r²SCAN run on LiPbCl3 (lithium lead chloride) (space group Cmcm) finished: ρ = 4.71 g cm⁻³, formation energy with respect to competing phases = 10 meV/atom, atomisation energy per atom = 3.32 eV atom⁻¹
AFQMC on cohesion (against r²SCAN) run on Sr5CaO6 (strontium calcium oxide) (space group C2/m) finished: AFQMC correction to E_coh = -0.08 eV atom⁻¹
r²SCAN run on tristrontium aluminate (space group R-3) finished: net magnetic moment μ = 0.00 Bohr magnetons per atom
DD-r²SCANH run on CsDyO2 (cesium dysprosium oxide) (space group P63/mmc) (remark: 4f levels left out) finished: offset of the lowest direct gap above the band gap computed with DD-r²SCANH = 0.26 eV
r²SCAN run on Zr2ZnIn3 (space group Cmmm), (010) surface finished: E_surf = 1.19 J/m^2
r²SCAN run on Fe-Ga compound Fe8Ga (space group R-3) finished: bulk modulus = 166 GPa
r²SCAN run on silver(III) oxide (space group Fdd2) finished: ρ = 7.00 g cm⁻³, formation energy with respect to competing phases = 86 meV/atom, atomisation energy per atom = 2.90 eV atom⁻¹; vs expt.: density 7.084 g/cm³
r²SCAN run on MgZn3O4 (space group I4/mmm), (105) surface finished: E_surf = 1.22 J/m^2
r²SCAN run on Fe3Pt4Cu (space group P4/mmm) finished: theoretical E_gap = 0.00 eV
PBEsol+DMFT at 600 K with a fixed double counting, paramagnetic run on FeB-type YNi finished: paramagnetic DMFT band gap = 0.0 eV, m*/m_DFT from DMFT = 1.10, electronic specific heat coefficient γ per formula unit from dynamical mean-field theory = 4.2 mJ/(mol K²), largest instantaneous local magnetic moment along one axis from DMFT = 0.99 μB, DMFT long-time local moment along one axis in the paramagnetic state, maximum over sites = 0.00 μB
r²SCAN run on La3ScO6 (lanthanum scandium oxide) (space group R-3) finished: theoretical direct band gap = 4.52 eV
r²SCAN run on Ba3MgTa2O9 (space group P-3m1) finished: formation energy from the elements = -3.31 eV atom⁻¹